compound; space group; system; theory; remark; result
HfO₂; P2₁/c, monoclinic; baddeleyite form, lattice parameters a < b < c, monoclinic angle β = 100°, under (110)[00-1] shear stress only; r2SCAN; -; "length of the most stretched Hf–O bond at 11.3% shear strain 2.488 Å; length of the most stretched Hf–O bond at 12.2% shear strain 2.570 Å"
elementary step TiI₄* + SiH₃* → TiI₃* + SiH₃I* on Si-terminated C54-TiSi₂(111); -; -; harmonic transition-state theory on RPBE//rev-vdW-DF2; a pose with a barely broken bond is lower; base-10 logarithm of the per-site reverse rate constant in s⁻¹ at 300 °C and unit coverages 4.1
H interstitial in an amorphous In-Zn mixed oxide (In:Zn = 1:2 by moles of metal); -; per-site values, averaged; DD-PBE0; "a learned potential made the glass; not checked against measurements; in r2SCAN it would probably ionise first at some sites; a larger cell would probably lower r2SCAN's barrier at some sites"; lowest saddle-point energy relative to the initial site for one H hop between metals, q = -1 0.70 eV
yttrium- and germanium-doped Pca2_1 ZrO₂ with the two dopants on 6.25% and 3.12% of the cation sites respectively and 1.56% of the O sites vacant for charge compensation; -; mechanically free, single SQS configuration Zr₂₉Y₂GeO₆₃, uniform polarization flip, spacer layers turn polar and polar layers turn into spacers; r2SCAN; not checked against measurements; "switching barrier Eb 28.9 meV per formula unit; end-point energy difference of the switching path (final minus initial) at fixed dopant arrangement 22.2 meV per formula unit; spontaneous polarisation along c, taken as half the switched charge 43.4 μC/cm²"
isolated neutral Kr–Os diatomic system; -; lowest-energy state found, with respect to the isolated atoms; scalar-relativistic r²SCAN; "not checked against measurements; lacks spin-orbit coupling, which matters here"; "interatomic potential at 3 Å 0.016 eV; interatomic potential at 3.25 Å -0.024 eV"
AlNi; Pm-3m, cubic; suspended (110)-oriented film, 1.82 nm in thickness,, slab of 9 atomic layers, ordered H adlayer (8.6 atoms/nm²) on the top surface, 300 K, transport along [1-10]; RPBE on rescaled r²SCAN geometries; not checked against measurements; "conductance per unit width in the ballistic limit (Fermi energy shifted by -0.2 eV) 16.3 G₀/nm; conductance per unit width in the ballistic limit (Fermi energy shifted by -0.1 eV) 16.3 G₀/nm; conductance per unit width in the ballistic limit (Fermi energy shifted by +0.1 eV) 17.0 G₀/nm; conductance per unit width in the ballistic limit (Fermi energy shifted by +0.2 eV) 17.5 G₀/nm"
splitting of the Ge-Ge bond by aqueous F⁻ in the GeH(OH)₂-GeH₃ cluster representing germanium; -; 3 additional explicit H₂O, etchant at 1 mol L⁻¹, associative reaction path; PBE0-D3(BJ)/SMD//B3LYP-D4; "this method missed its lab check; the change with temperature is unreliable; ωB97M-V's barriers for Ge and SiGe are far above those from measured etch rates"; log₁₀(k_TST/s⁻¹) per bond (80 °C, [etchant] = 1 M) -6.1
gaseous SH; -; name: sulfanyl radical; ωB97X-D3(BJ); -; "zero-point vibrational energy (ZPVE) 0.170 eV; vibrational constant ωe 2742 cm^-1"
InGaZnO₄ (amorphous, low density, 5.53 g/cm³); -; "O atom (neighbours Ga at 1.88 Å (which has 4 O), In at 2.04 Å (4 O), In at 2.07 Å (5 O); 2.35 Å from the defect) at an O vacancy (charge +2; the missing O was bonded to 2 In and 1 Ga; nearest metals In at 2.1 Å, In at 2.5 Å, Ga at 2.6 Å, Ga at 3.2 Å and Zn at 3.6 Å)"; r²SCAN ΔSCF; "not checked against measurements; a learned potential made the glass; includes a lasting rearrangement of the glass; without the cell's charged background, about 0.2 eV higher per unit of positive charge"; O 1s binding energy relative to the average for oxygen in the defect-free film 0.57 eV
indium zinc oxide (amorphous, 1 In per 1 Zn); -; O atom (neighbours In at 2.01 Å (which has 5 O), Zn at 2.08 Å (4 O), In at 2.12 Å (6 O), In at 2.38 Å (6 O)), quenched structure 2, no defects, broadening of 1 eV, energy axis shifted so the ZnO peak matches experiment; LAK with a full core hole on r²SCAN geometries; "not checked against measurements; a learned potential made the glass"; "O K-edge absorption intensity at the top of peak 1 of 3 (as a cross section) 0.89 Mb; maximum cross-section σ_max of O K-edge absorption peak 2 of 3 0.83 Mb; O K-edge absorption cross section at the 3rd of 3 peaks 0.37 Mb"
Si(100)-(2×1), with one Cl on each dimer atom; -; one impact of a neutral 35 eV Ar atom, incident along the normal, aimed at a point 0.1 Å from the highest Si atom, on a line that passes 0.75 Å from Cl 1.9 Å above the top and 0.10 Å from Si at the top, slab at 0 K; RPBE on r²SCAN geometries; "not checked against measurements; one trajectory, not a mean"; residual energy change ΔE (relaxed slab and departed species at rest minus unperturbed slab and free projectile) 4.68 eV
AsH₃ on clean TiN(100); -; molecular adsorbate, areal density 0.86 nm⁻²; RPBE; "the same calculation in r2SCAN+rVV10 missed its lab check; the program warned about an electronic state"; adsorbate binding energy Eb (more negative = stronger binding) -0.06 eV
In-Ga-Zn oxide (amorphous, 5:1:6 metal atomic ratio); -; "In atom (bonded to 5 O and 1 H; to 6 O without the defect; 1.85 Å from the defect) at an O vacancy holding two H (charge 0; as two H on metals; the missing O was bonded to 1 In and 3 Zn; nearest metals Zn at 1.9 Å, Zn at 1.9 Å, In at 2.1 Å, Zn at 2.2 Å and In at 3.6 Å)"; HSE06 on r²SCAN geometries; "such values missed their lab check, which had only other elements; a learned potential made the glass"; nuclear quadrupole interaction constant C_Q(¹¹⁵In) 111 MHz
Ru in place of one Si atom 5.6 Å below the Si-terminated ZrSi2(021) surface; -; axes c < a < b, Ru relaxes off the site; RPBE on rescaled rev-vdW-DF2 geometries; the same calculation in rev-vdW-DF2 missed its lab check on pure metals; substitution energy E_sub (Ru on the Si site, elemental solid reference states) 1.51 eV
Pd in bcc Mo at the Σ = 3 symmetric tilt boundary, GB plane (111), rotation axis [1-10]; -; on the most open Mo site of the GB, 1 solute/0.69 nm²; r2SCAN; this method missed its lab check; E_seg relative to a substitutional site in bulk Mo (negative if bound) -1.33 eV
the gas-phase reaction SeH(NMe2) → SeH + NMe2; -; -; CCSD(T)//PBE0-D3(BJ); not checked against measurements; bond dissociation enthalpy, ΔH_298 205.3 kJ mol⁻¹
isolated neutral V–Au diatomic system; -; lowest electronic state found, interaction energy divided by the bare nuclear Coulomb repulsion; scalar-relativistic r²SCAN; "not checked against measurements; r2SCAN's free V atom has a configuration that isn't the lowest in CCSD(T)"; "screening function χ at an internuclear separation of 1.6 Å 0.000530; screening function χ at an internuclear separation of 1.8 Å 0.000123; screening function χ at an internuclear separation of 2 Å -9.15e-05; screening function χ at an internuclear separation of 2.2 Å -0.000205"
amorphous indium gallium zinc oxide (In:Ga:Zn = 2:1:2 in atomic ratio) with interstitial hydrogen; -; 161-atom supercell, sample 5; r²SCAN + transition-state theory; "a learned potential made the glass; the activation energy is too high, to judge by measurements"; "Arrhenius activation energy of the defect diffusivity (q = +1, 100–400 °C) 1.42 eV; log10 of the Arrhenius prefactor of the diffusivity in cm²/s for charge +1 between 100 and 400 °C -1.6"
a-Si₃N₄ surface bearing 4.3 NH₂ groups and 4.3 NH groups per nm²; -; "reaction [C2H3O2]* + MoF6 → F* + [C2H3O2]MoF5 at a full inhibitor layer of acetic acid (bound by AcOH + NH2* → C2H3O2* + NH3; 4.3 per nm²), 1.16 nm² supercell"; optB88-vdW//r²SCAN+rVV10; "not checked against measurements; its edge-sharing tetrahedra may be unusually reactive; one patch of a glass that a learned potential made; the slab has a lower form"; "reaction energy from the separated reactants to the adsorbed products -0.87 eV; reaction energy to the fully separated products, referenced to the separated reactants -0.02 eV"
TS for inward diffusion of H at Si-terminated IrSi(011); -; axes b < a < c, the most weakly bound atom of an adsorbed layer of 10.2 H atoms/nm² (8 per cell), with the others left on the surface, between its most stable site on the surface and that up to 2.15 Å deep; rev-vdW-DF2; -; "H vib. freq. (fixed host, lower of 2 modes ⊥ to path) 1390 cm^-1; upper transverse-mode frequency of hydrogen in the rigid-lattice approximation 1684 cm^-1"
aqueous cleavage of the Si-O bond of Si(OH)3-OGe(OH)3 (a cluster model of SiGe's oxide) by water (helped by H3PO4); -; 3 additional explicit H₂O, etchant at 1 mol L⁻¹, associative reaction path; PBE0-D3(BJ)/SMD//B3LYP-D4; this method missed its lab check; "overall free-energy barrier ΔG‡ (25 °C, largest climb from the reactants or any earlier minimum) 75.5 kJ mol⁻¹; log₁₀(k_TST/s⁻¹) per bond (25 °C, [etchant] = 1 M) -0.4"
CHCHO on the (111) surface of copper; -; -; optB88-vdW//rev-vdW-DF2; the same calculation in rev-vdW-DF2 missed its lab check; energy of formation from CH₄(g), H₂O(g) and H₂(g) 3.08 eV
gas-phase dissociation GeMeBr⁺ → GeBr⁺ + CH3; -; -; ωB97M-V//ωB97X-D3(BJ); not checked against measurements; ΔE of dissociation at 0 K 1.28 eV
amorphous In-Ga-Zn oxide (In:Ga:Zn = 3:1:2); -; "In atom (neighbours O at 2.07, 2.12, 2.15, 2.23 and 2.28 Å; nearest metal In at 3.28 Å; 3.01 Å from the defect) at an O vacancy (charge +2; the missing O was bonded to 3 In and 1 Zn; nearest metals Zn at 1.9 Å, In at 1.9 Å, In at 2.6 Å, In at 2.9 Å and In at 3.0 Å)"; r2SCAN; "not checked against measurements; a learned potential made the glass; without the cell's charged background, about 0.2 eV higher per unit of positive charge; with the core hole its sign may differ"; "In 1s binding energy shift without final-state effects, relative to the In average in the defect-free film 0.52 eV; defect-induced initial-state shift in the In 1s binding energy of the same atom 0.56 eV"
Ir(CO)₃* + AlH₃Cl* → IrH(CO)₃* + AlH₂Cl* on IrAl(110) (Al/Ir termination); -; -; harmonic transition-state theory on r²SCAN+rVV10//rev-vdW-DF2; "the same calculation in rev-vdW-DF2 missed its lab check on barriers; a bond is so stretched that an adsorbate may be little more than its pieces"; "log10(kf/s⁻¹) at 200 °C, per site at unit coverages 4.6; log10(kf/s⁻¹) at 300 °C, per site at unit coverages 6.1; log10(kf/s⁻¹) at 400 °C, per site at unit coverages 7.1; base-10 logarithm of the per-site reverse rate constant in s⁻¹ at 300 °C and unit coverages 3.8"
hydroxylated α-cristobalite SiO₂(101) (single silanols, 4.9 OH/nm²); -; "C atom (in a molecule with no bond to the surface; bonded to 3 C) of intact adsorbed benzaldehyde, 0.61 nm⁻² coverage"; r²SCAN ΔSCF on r²SCAN+rVV10 geometries; its lab check passed, but had no case like this; C 1s binding energy (referenced to the vacuum level of the adsorbate-free surface, calibrated to one measured line) 290.83 eV
Si-O bond-breaking step in the hydrolysis of Hf silicate by liquid water (cluster model Si(OH)₃-OHf(OH)₃); -; associative mechanism, in pure water, 3 extra water molecules treated explicitly; ωB97M-V/SMD//B3LYP-D4; "this method missed its lab check; the metal has fewer neighbors than in many solids, so may react far more easily than its film; the metal may hold too few waters; forms with a further bridge, which can be much lower, were left out"; "gas-phase electronic component of the free-energy barrier at 25 °C 70.6 kJ mol⁻¹; implicit-solvent correction to the activation free energy at 25 °C 4.6 kJ mol⁻¹; ZPE correction to the activation free energy at 25 °C -5.5 kJ mol⁻¹; thermal enthalpy contribution to ΔG‡ at 25 °C -4.4 kJ mol⁻¹; -TΔS term in the Gibbs free energy barrier at 25 °C 9.5 kJ mol⁻¹"
reaction Rh(Me-amd)* → Rh(CH3NC(CH2)NCH3)* + H* on Si-terminated MnP-type RhSi(011) (axes b < a < c); -; Me-amd: N,N'-dimethylacetamidinate; harmonic transition-state theory on RPBE//rev-vdW-DF2; -; "log10(k1/s⁻¹), forward step, T = 200 °C -4.0; log10(k1/s⁻¹), forward step, T = 300 °C -1.2; log10(k1/s⁻¹), forward step, T = 400 °C 0.7; base-10 logarithm of the per-site reverse rate constant in s⁻¹ at 300 °C and unit coverages 3.0"
zinc blende InAs; F-43m, cubic; In-site Mg (MgIn), q = -1; HSE06 (partly with r²SCAN force constants) + T-matrix; "not checked against measurements; the defect's scattering is probably a little low; a weak resonance can come from the cell's size; the change in the bonds probably reaches beyond the atoms calculated"; ν_res for phonon scattering 2.5 THz
additional H atom in a-W₂N; -; ensemble average over cells, no zero-point contribution; RPBE on rescaled r²SCAN geometries; "not checked against measurements; the glass itself settled at a site, which makes this unsure; a learned potential made the glass"; incorporation energy per atom at the most stable site (H₂ gas reference) -0.16 eV
the gas-phase reaction S(OEt)2 → SH(OEt) + MeCHO; -; -; transition-state theory on r²SCAN-D4//PBE0-D3(BJ); not checked against measurements; "common logarithm of the unimolecular rate coefficient in the high-pressure limit (s⁻¹), 200 °C -7.2; common logarithm of the unimolecular rate coefficient in the high-pressure limit (s⁻¹), 300 °C -3.6; common logarithm of the unimolecular rate coefficient in the high-pressure limit (s⁻¹), 400 °C -1.1"
bare InP(110) surface; -; "surface In atom (bonded to 3 P, and to Cl of the adsorbate; 0.3 Å below the adsorbate-free surface's top heavy atom) beside reacted HCl (split into Cl (on In) and H (on P)), 0.68 nm⁻² coverage"; r²SCAN+rVV10; other products may be lower; "minimum bond distance r_min(In–P) 2.56 Å; largest bond length d(In–P) 2.58 Å; interatomic distance of the In-Cl bond (substrate to adsorbate) 2.42 Å"